First-principles data

BaHg2ZnF8 in P2/m was studied in r2SCAN+SOC, where its r2SCAN gap with SOC equals 2.16 eV.

Within r2SCAN+rVV10, C22H24O16Pr2 in P-1 is found to have a shear modulus of elasticity of 8.0 GPa, an E-modulus of 21.3 GPa, a Poisson ratio of 0.33, a ρ_calc of 2.12 g cm⁻³, a B of 17.5 GPa and a universal elastic anisotropy (A_U) of 10.

Within r2SCAN+rVV10, C12H17N3O7 in P-1 is found to have an electron effective mass along a direction 8° from [110] of 2.4 m_0 and an electron effective mass along a direction 5° from [1−10] of 5.5 m_0.

K3MnU2Se6 in C2/m was studied in r2SCAN+rVV10, where its centroid of the occupied U 5f PDOS (E_VBM = 0) equals -0.66 eV, its occupation n_4p per Se atom equals 4.8 and its centroid of the occupied Se 4p PDOS (E_VBM = 0) equals -3.02 eV.

Within r2SCAN, SrPtGa2Ge in Imm2 is found to have an avg. Bader charge (Sr) of 1.38 e, an avg. Bader charge (Pt) of -1.13 e, an avg. Bader charge (Ga) of 0.09 e and an avg. Bader charge (Ge) of -0.43 e.

Within r2SCAN+rVV10, C17H16N2O4 in P-1 is found to have an electron density-of-states effective mass of 6.9 m_0, an effective density of states for electrons at T = 300 K of 4.5e+20 cm^-3, an energy separation to the next conduction band of 0.14 eV, an effective mass of holes of 12 m_0, a m_h* (DOS) of 11 m_0 and an effective density of states in the valence band at 300 K of 9.2e+20 cm^-3.

K2CeAlSi4O12 in C2/c was studied in r2SCAN+U, where its Ce local moment equals 0.94 Bohr magnetons.

Within r2SCAN+rVV10, BiCrSe3 in P21/m is found to have a NN Cr–Se separation of 2.57 Å and a NN Bi–Se separation of 2.74 Å.